We ran HSE12 on the (001) surface plane of CrGe2 (Pnma, #62) (8.2 Å thick film) (remark: doubtful) and found that its work function is 4.13 eV.